First-principles data

With r²SCAN, we obtain for ordered In0.5Ga0.25Al0.25Sb (space group No. 6) a calculated largest Eg near the Fermi energy of 0.283 eV and a calculated gap between the highest occupied and lowest unoccupied levels of 0.283 eV.